First-principles data

At the DFT-PBEsol level, a (112̄0) slab of F1 Lu1 S1 in R3̄m, rhombohedral (5.8 Å slab) shows a surface energy of 0.95 J/m².
According to DFT (LDA), the (100) surface of WMoCr in P4/nmm (7.6 Å film) (remark: doubtful: it includes the strain energy of another functional's geometry) has a surface energy of 3.75 J/m².